Formula, Space group, Case, Functional, Result
Ba3ZnNb2O9, P-3m1, -, r2SCAN, enthalpy of formation -3.0 eV per atom
W2N3, Cm, dilute Te solute, r2SCAN, ΔH_sol(Te on N site) 4.46 eV; N-site substitutional solution enthalpy of Te at solute saturation 4.60 eV; change in supercell volume on replacing one nitrogen atom with tellurium 12.3 Å³
niobium platinum molybdenum sulfide (NbPtMoS₇), C2/m, no spin, r2SCAN+D4, volume per atom 20 Å³ per atom
Ge1 Hf3 O8, I4̄2m, -, TASK, calculated band-gap energy 6.0 eV
holmium copper germanide (HoCu₂Ge₂), I4/mmm, "(103) surface, slab: large", r2SCAN, DFT-r2SCAN adsorption energy of atomic hydrogen 0.074 eV; *CO adsorption energy ΔE from r2SCAN -0.86 eV; E_ads(H) − E_ads(CO) (r²SCAN) 0.93 eV
OsSbS, P21/c, (100) surface, r2SCAN+rVV10, E_surf 1.7 J m⁻²
Mn₅Co₆Al intermetallic, Cmmm, (010) surface, r2SCAN, DFT-r2SCAN adsorption energy of atomic oxygen -1.10 eV; DFT-r2SCAN adsorption energy of atomic nitrogen -1.34 eV; nitrogen adsorption energy minus oxygen adsorption energy with the r2SCAN meta-GGA functional -0.24 eV
B1 N1 Ti2, Cmcm, -, r2SCAN, shear modulus G 164 GPa; Young's modulus E 401 GPa
As2 Mg4 P1 Rb1, P4/mmm, -, r2SCAN+rVV10, bulk modulus K 32 GPa
9R-BaMnO₃, -, -, r2SCAN, bulk modulus K 121 GPa
Fe5Zn4, I4/mmm, -, r2SCAN, magnetization M 1.4 μB/atom
WAl, Fd-3m, -, r2SCAN, shear modulus G 58 GPa; Young's modulus E 160 GPa